compound; space group; system; functional; result
Rh₃BaB₂; P6/mmm, no. 191; -2% (0001) biaxial strain; SevenNet-0 (machine-learned potential); lowest optical-branch frequency at the BZ center (negative for an imaginary mode) 59.74 cm⁻¹
WNbS₃Se; P3m1, no. 156; -; HSE06+D3(BJ); lowest optical-branch frequency at the BZ center (negative for an imaginary mode) 33.30 cm⁻¹
Hf3N4; C2/m; -; PBEsol; "lowest optical-branch frequency at the BZ center (negative for an imaginary mode) 92.68 cm⁻¹; lattice thermal conductivity at 300 K, averaged over x, y and z 14.36 W/(m·K); directionally averaged lattice thermal conductivity at 300 K without isotope scattering 14.46 W/(m·K)"
In2Ga2As3Sb; P3m1; +1% biaxial strain in the (0001) plane, other dimensions held; PET-OMat-S (machine-learned potential); lowest optical-branch frequency at the BZ center (negative for an imaginary mode) 31.64 cm⁻¹
ZnAu₂SiS₄; Pmn2₁, no. 31; -; HSE06; lowest optical-branch frequency at the BZ center (negative for an imaginary mode) -25.81 cm⁻¹
ZnAg₂CdBa; F222, no. 22; -; r2SCAN; lowest optical-branch frequency at the BZ center (negative for an imaginary mode) 48.47 cm⁻¹
AgNiZr₂; Fm-3m, no. 225; -; PET-OMat-S (machine-learned potential); lowest optical-branch frequency at the BZ center (negative for an imaginary mode) 58.99 cm⁻¹
GeIn₄STe₆; P-3m1, no. 164; fixed GeAs₄STe₆ cell; r²SCAN+rVV10; lowest optical-branch frequency at the BZ center (negative for an imaginary mode) -82.75 cm⁻¹
In3Ga4P4As3; R3m; -; PET-OMat-S (machine-learned potential); lowest optical-branch frequency at the BZ center (negative for an imaginary mode) 30.30 cm⁻¹
InScSe₂; P6₃/mmc, no. 194; +1% (0001) biaxial strain; PBEsol; lowest optical-branch frequency at the BZ center (negative for an imaginary mode) 41.61 cm⁻¹
In5Ga2N7; R3m; -; PBEsol; "lowest optical-branch frequency at the BZ center (negative for an imaginary mode) 40.91 cm⁻¹; lattice thermal conductivity at 300 K, averaged over x, y and z 47.00 W/(m·K); phonon thermal conductivity perpendicular to the c-axis at 300 K 53.12 W/(m·K); κ_L,c(300 K) 34.77 W/(m·K); directionally averaged lattice thermal conductivity at 300 K without isotope scattering 47.98 W/(m·K)"
CuNiCo; I4mm, no. 107; -; SevenNet-0 (machine-learned potential); lowest optical-branch frequency at the BZ center (negative for an imaginary mode) 138.8 cm⁻¹
GeBi₄Te₇; P-3m1, no. 164; -3% (0001) biaxial strain; rVV10; lowest optical-branch frequency at the BZ center (negative for an imaginary mode) 15.32 cm⁻¹
SnPbLa₂O₆; R-3, no. 148; -; r2SCAN; lowest optical-branch frequency at the BZ center (negative for an imaginary mode) 81.49 cm⁻¹
CrB-type vanadium monoboride; Cmcm, no. 63; -2.4% uniaxial deformation along [010]; HSE06; lowest optical-branch frequency at the BZ center (negative for an imaginary mode) 256.5 cm⁻¹
AlIn₅P₄Sb₂; P3m1, no. 156; -; PBEsol; lowest optical-branch frequency at the BZ center (negative for an imaginary mode) 24.18 cm⁻¹
ZrTeS4; P2/m; +1.8% shear strain between [100] and [010]; r²SCAN+D3(BJ); lowest optical-branch frequency at the BZ center (negative for an imaginary mode) 25.99 cm⁻¹
PtTa₃; Pm-3n, no. 223; -; EAM (force field); lowest optical-branch frequency at the BZ center (negative for an imaginary mode) 68.75 cm⁻¹
BaNb2O6; C2/m; -2.4% uniaxial strain along [001]; HISS+SOC; lowest optical-branch frequency at the BZ center (negative for an imaginary mode) 85.10 cm⁻¹
H₂HgNCl; Pmma, no. 51; +1% uniaxial deformation along [010]; r²SCAN+D3(BJ); lowest optical-branch frequency at the BZ center (negative for an imaginary mode) 44.82 cm⁻¹
ZnIrBa₂N; P4/mmm, no. 123; uniaxial [110] strain of +2%, laterally clamped; HISS; lowest optical-branch frequency at the BZ center (negative for an imaginary mode) 32.84 cm⁻¹
PbRu2O6; P-31m; -; SevenNet-l3i5 (machine-learned potential); lowest optical-branch frequency at the BZ center (negative for an imaginary mode) 73.38 cm⁻¹
Al₅P₄Sb; I-4, no. 82; -4.5% (001) biaxial strain; PBEsol; "lowest optical-branch frequency at the BZ center (negative for an imaginary mode) 106.8 cm⁻¹; lattice thermal conductivity at 300 K, averaged over x, y and z 20.18 W/(m·K); phonon thermal conductivity perpendicular to the c-axis at 300 K 19.87 W/(m·K); κ_L,c(300 K) 20.80 W/(m·K); directionally averaged lattice thermal conductivity at 300 K without isotope scattering 20.35 W/(m·K)"
TaLi₇O₆; R3, no. 146; +1.2% uniaxial deformation along [0001]; r2SCAN; "lowest optical-branch frequency at the BZ center (negative for an imaginary mode) 189.6 cm⁻¹; one-third of the trace of the high-frequency dielectric tensor 3.236; static refractive index n(0) averaged over directions 1.799; optical anisotropy Δn (n_e − n_o) 0.048"